Simulation summary

formula	space group	system	method	remark	result
PtTe2	P-3m1	Ta substituting for Pt, 1 in 9	TASK	-	density of states within about 0.4 eV of the Fermi energy 0.378 states/eV per atom
trigonal La3Te2S	#164	neutral lanthanum self-interstitial (La_i), calculated in a cell of 24 atoms	rev-vdW-DF2	-	density of states within about 0.4 eV of the Fermi energy 0.645 states/eV per atom
tetragonal Hf2MnPd9	#123	niobium on the hafnium site (Nb_Hf), 1 of 4 replaced	HISS	-	density of states within about 0.4 eV of the Fermi energy 0.173 states/eV per atom; degree of spin polarisation around E_F 7.85 %; M_tot per cell 9.27 μ_B; largest single-site spin moment (m_max) 4.607 μ_B
RuCo2Rh6	Immm	-	DFT-PBEsol	-	density of states within about 0.4 eV of the Fermi energy 1.422 states/eV per atom; degree of spin polarisation around E_F 0.38 %; largest single-site spin moment (m_max) 0.802 μ_B; enthalpy of mixing ΔH_mix from the I4/mmm end members RuRh8 and RuCo8 44.14 meV/atom
monoclinic Hf2Zr2Al2C5	#8	iron on the aluminum site (Fe_Al) (4-fold site), 1 of 6 replaced	mTASK	-	density of states within about 0.4 eV of the Fermi energy 0.293 states/eV per atom
triclinic Zr2Pd3Te10	#2	neutral palladium vacancy (V_Pd) (site 1 of 2), calculated in a cell of 30 atoms	DFT-HSE06	-	density of states within about 0.4 eV of the Fermi energy 0.337 states/eV per atom
TiSnS2Se2	Imm2	Sb substituting for Ti, 1 in 6	optB88-vdW	-	density of states within about 0.4 eV of the Fermi energy 0.290 states/eV per atom
orthorhombic Mn2FePdNi8	#38	neutral iron-on-nickel antisite defect (Fe_Ni) (site 5 of 5), calculated in a cell of 24 atoms	DFT-HSE06	-	density of states within about 0.4 eV of the Fermi energy 0.205 states/eV per atom; degree of spin polarisation around E_F 1.01 %; M_tot per cell 37.85 μ_B; largest single-site spin moment (m_max) 4.018 μ_B
monoclinic Y2Cr2CSi2	#12	neutral silicon vacancy (V_Si), calculated in a cell of 28 atoms	SCAN+rVV10	-	density of states within about 0.4 eV of the Fermi energy 0.569 states/eV per atom
Ca6Au5Cu	C2/m	-	DFT-PBEsol	-	density of states within about 0.4 eV of the Fermi energy 0.633 states/eV per atom
hexagonal LaAg3In2	#194	-	DFT-r2SCAN	-	density of states within about 0.4 eV of the Fermi energy 0.359 states/eV per atom
tetragonal Ca3Ag2Zn	#123	-	DFT-HSE06	-	density of states within about 0.4 eV of the Fermi energy 0.586 states/eV per atom
CsCl-type NiAl	-	vanadium on the nickel site, 1 of 16 replaced	DFT-PBEsol	-	density of states within about 0.4 eV of the Fermi energy 0.562 states/eV per atom
rhombohedral Ti2Co3Ni	#166	molybdenum on the titanium site (Mo_Ti), 1 of 8 replaced	HSE12	doubtful: the cells may be in different spin or electronic states, so their differences needn't come from the stated change	density of states within about 0.4 eV of the Fermi energy 0.367 states/eV per atom
monoclinic HfIrNi	#11	-	DFT-r2SCAN	-	density of states within about 0.4 eV of the Fermi energy 0.675 states/eV per atom
Hf2MoN3	P-6m2	neutral Hf-on-Mo antisite, 48-atom cell	DFT-PBEsol	-	density of states within about 0.4 eV of the Fermi energy 0.483 states/eV per atom
C15 TiCo2	#227	zinc on the titanium site (Zn_Ti), 1 of 8 replaced	r2SCAN+rVV10	-	density of states within about 0.4 eV of the Fermi energy 1.311 states/eV per atom
L12 Pt3Ag	#221	rhenium on the platinum site (Re_Pt), 1 of 24 replaced	DFT-HSE06	-	density of states within about 0.4 eV of the Fermi energy 0.598 states/eV per atom
rhombohedral Sc2BiS	#166	tungsten on the bismuth site (W_Bi), 1 of 7 replaced	HISS	-	density of states within about 0.4 eV of the Fermi energy 0.415 states/eV per atom
MgPtPdAg	Pmmm	neutral Mg-on-Pd antisite, 32-atom cell	HISS	-	density of states within about 0.4 eV of the Fermi energy 0.218 states/eV per atom
monoclinic SrAuSbSe3	#11	-	DFT-HSE06	-	density of states within about 0.4 eV of the Fermi energy 0.068 states/eV per atom
RhZnSb	F-43m	Bi substituting for Sb, 1 in 8	rev-vdW-DF2	-	density of states within about 0.4 eV of the Fermi energy 0.556 states/eV per atom
orthorhombic Ba2Pt3PdGa4	#21	-	DFT-r2SCAN	-	density of states within about 0.4 eV of the Fermi energy 0.505 states/eV per atom
Sr2AgSn5	I4mm	neutral H interstitial, 32-atom cell	MS-PBEl	-	density of states within about 0.4 eV of the Fermi energy 0.387 states/eV per atom
orthorhombic Ta2MoWS8	#25	-	rVV10	-	density of states within about 0.4 eV of the Fermi energy 0.486 states/eV per atom; Voigt–Reuss–Hill shear modulus 31.17 GPa; Young's modulus (Voigt–Reuss–Hill average) 78.97 GPa; highest zone-center phonon frequency of the computed cell 391.4 cm-1; enthalpy of mixing ΔH_mix from the Pmma end members TaMoS4 and TaWS4 -0.046 meV/atom; Hill-averaged Poisson ratio 0.267
Y2AuZn3Ga4	P-4m2	neutral C interstitial, 30-atom cell	DFT-HSE06	-	density of states within about 0.4 eV of the Fermi energy 0.273 states/eV per atom
orthorhombic Y5Rh2Sn	#69	-	DFT-r2SCAN	-	density of states within about 0.4 eV of the Fermi energy 0.878 states/eV per atom
tetragonal WOs2Sn	#123	-	r2SCAN-L	-	density of states within about 0.4 eV of the Fermi energy 0.694 states/eV per atom
orthorhombic CaScNi2Al4	#38	-	HLE17	-	density of states within about 0.4 eV of the Fermi energy 0.530 states/eV per atom
Zr2Se	P63/mmc	Te substituting for Se, 1 in 8	r2SCAN+D3(BJ)-ATM	-	density of states within about 0.4 eV of the Fermi energy 0.545 states/eV per atom
hexagonal ScAg3Al2	#194	-	OFR2	-	density of states within about 0.4 eV of the Fermi energy 0.441 states/eV per atom
Sc4AsSb3	Cmmm	Bi substituting for As, 1 in 4	SOGGA	-	density of states within about 0.4 eV of the Fermi energy 0.225 states/eV per atom